We ran MS2 on a thin film exposing the (100) face of intermetallic Ba4Sr (t_film ≈ 11 Å, surface ∥ parent {210}_cubic) and found that its work function is 2.3 eV.
When the (100) surface of YRu2Si2 (I4/mmm) (6.2 Å film) is calculated with DFT-PBEsol, the work function is 4.4 eV.